{"formula": "(101)-oriented alpha-cristobalite SiO2 with 4.9 Q3 Si-OH surface sites per nm²", "case": "band of the rock of CH3 bonded to Si (mixed with the antisymmetric Si-C stretch of CH3 bonded to Si; the 3rd highest in wavenumber of 3 such; one mode per cell) at the reacting site before the step O-SiMe3* + BCl3 → O-BCl2* + SiMe3Cl (earlier: SiMe3(NMe2) binds at O-H and loses NMe2 as HNMe2), 1.6 nm² per periodic cell", "xc": "r2SCAN+rVV10", "remark": "not checked against measurements", "per-cell infrared absorption intensity for light polarized normal to the surface [km/mol]": 0.2}